Simulation summary

HSE06 hybrid DFT gives the (101) facet of Hf3O8Ti (I-42m, no. 121) (O-terminated, with Hf beneath, from the bulk band edges) an EA of 1.89 eV.

HSE06 hybrid DFT predicts that the (101) surface of Al2TeO6 (P42/mnm) (ending in O over Al, O, O and Te, from the bulk band edges) has an EA of 4.00 eV.

HSE06 hybrid DFT predicts that the (101) facet of CaGeMg (Pnma, no. 62) (CaGe-terminated, with Ca beneath, from the bulk band edges) has an EA of 2.62 eV.

HSE06 hybrid DFT gives the (011) facet of C13H14Cl2N2Pb (P21/m, no. 11) (Cl-terminated, with PbH, H, C, CH, H, NCl, C2N and CH beneath, from the bulk band edges) an EA of 2.74 eV.

HSE06 hybrid DFT gives the (10-11) facet of CsI3Ni (P63/mmc, no. 194) (terminated by Cs (out of CsI), with 2 I, Ni, 2 I, CsI and Ni beneath, from the bulk band edges) an EA of 2.59 eV.

HSE06 hybrid DFT gives the (001) surface of Ba4As2Te (I41/amd) (ending in half a plane of Te over 2 Ba, from the bulk band edges) an EA of 2.03 eV.

HSE06 hybrid DFT predicts that the (10-10) facet of C3Ca3IrN3 (P63/m, no. 176) (N-terminated, with Ca beneath, from the bulk band edges) has an EA of 2.04 eV.

r²SCAN+U predicts that the (10-1) facet of CuFeO6Y2 (P21/c, no. 14) (terminated by 2 O, with O beneath, from the bulk band edges) has an EA of 4.98 eV.

HSE06 hybrid DFT gives the (100) facet of Ba2MgO6U (Fm-3m, no. 225) (terminated by a half-occupied layer of Ba2O2, with MgUO4 beneath, from the bulk band edges) an EA of 0.99 eV.

HSE06 hybrid DFT predicts that the (100) facet of maricite-type AgMgO4V (O-terminated, with V, Ag and 3 O beneath, from the bulk band edges) has an EA of 4.72 eV.

r2SCAN meta-GGA gives the (110) surface of antifluorite Li2Se (Fm-3m) (ending in Li2Se over Li2Se, from the bulk band edges) an EA of 2.02 eV.

r2SCAN meta-GGA predicts that the (110) facet of C2N7PtSr6 (P21212, no. 18) (terminated by 2 Sr, with N, C, Sr, N, 2 N, N, Sr, C, N, 2 Sr, Sr, N, Sr, N and 2 N beneath, from the bulk band edges) has an EA of 2.34 eV.

HSE06 hybrid DFT predicts that the (010) surface of ZrMo2O8 (Pmn21) (ending in half a plane of O over O, Mo, 2 O, Zr, half a plane of O and O, from the bulk band edges) has an EA of 6.52 eV.

r2SCAN meta-GGA predicts that the (010) facet of BaN10Si7 (Pc, no. 7) (N-terminated, with Ba, 2 Si and 2 N beneath, from the bulk band edges) has an EA of 0.44 eV.

HSE06 hybrid DFT predicts that the (011) surface of anorpiment (As2S3) (P-1) (ending in S over S, As, As and S, from the bulk band edges) has an EA of 3.83 eV.

HSE06 hybrid DFT gives the (001) surface of AgScCr2O8·2H2O (P-1) (ending in half a plane of Ag over O, from the bulk band edges) an EA of 4.90 eV.

r²SCAN+U predicts that the (110) facet of F6K2NaNi (I4/mmm, no. 139) (F-terminated, with 2 K beneath, from the bulk band edges) has an EA of 5.30 eV.

HSE06 hybrid DFT gives the (10-1) surface of SrGa2O4 (P21/c) (ending in half a plane of Sr over 2 O, from the bulk band edges) an EA of 1.55 eV.

r²SCAN+rVV10 gives the (0001) surface of P (P-3m1) (ending in P over P, from the bulk band edges) an EA of 4.75 eV.

r²SCAN+U predicts that the (211) surface of Ba4MnSn3O12 (Im-3m) (ending in half a plane of O over Ba2MnSnO2, from the bulk band edges) has an EA of 4.61 eV.

HSE06 hybrid DFT gives the (101) facet of La2O5Sn (Pnma, no. 62) (SnO2-terminated, with LaO2 beneath, from the bulk band edges) an EA of 2.09 eV.

r2SCAN meta-GGA predicts that the (100) facet of BiCaO6SrY (P-1, no. 2) (O-terminated, with O, O and Ca2YBi beneath, from the bulk band edges) has an EA of 3.49 eV.

r2SCAN meta-GGA predicts that the (10-11) facet of BaFeH8Mg2 (P-3m1, no. 164) (terminated by a half-occupied layer of Ba, with 2 H beneath, from the bulk band edges) has an EA of 0.89 eV.

r2SCAN meta-GGA gives the (100) surface of SiN2 (Pa-3) (ending in N over Si, from the bulk band edges) an EA of 1.06 eV.

r2SCAN meta-GGA gives the (100) facet of Ba2HfO4 (I4/mmm, no. 139) (Ba2HfO4-terminated, with Ba2HfO4 beneath, from the bulk band edges) an EA of 0.40 eV.

HSE06 hybrid DFT gives the (001) surface of Rh2S3 (Pbcn) (ending in half a plane of S over S and Rh, from the bulk band edges) an EA of 5.19 eV.

r²SCAN+rVV10 gives the (01-1) facet of C2H7GdO8S (P-1, no. 2) (O-terminated, with H beneath, from the bulk band edges) an EA of 2.87 eV.

HSE06 hybrid DFT gives the (100) surface of La3SbO3 (C2/m) (ending in O over La2Sb, from the bulk band edges) an EA of 1.45 eV.

r2SCAN meta-GGA predicts that the (100) facet of BaLa2O5Pd (P4/mbm, no. 127) (La-terminated, with 2 O beneath, from the bulk band edges) has an EA of 0.89 eV.

r2SCAN meta-GGA gives the (10-11) facet of barium orthoborate (Ba3(BO3)2) (R-3c, no. 167) (O-terminated, with BaBO beneath, from the bulk band edges) an EA of -0.85 eV.

HSE06 hybrid DFT gives the (101) facet of As2OSr4 (I4/mmm, no. 139) (terminated by a half-occupied layer of SrO, with Sr beneath, from the bulk band edges) an EA of 0.85 eV.

HSE06 hybrid DFT predicts that the (100) surface of Cs2AgBiBr6 (Fm-3m) (ending in half a plane of Cs2Br2 over AgBiBr4, from the bulk band edges) has an EA of 2.99 eV.